Calculated properties

At the r²SCAN level, Y3Cu3Zn8 (space group Immm, orthorhombic) shows a DOS at the Fermi level of 0.52 per eV per atom. At the r²SCAN level, Ba5Au3 (space group P63/mcm) shows a DOS at the Fermi level of 0.78 per eV per atom.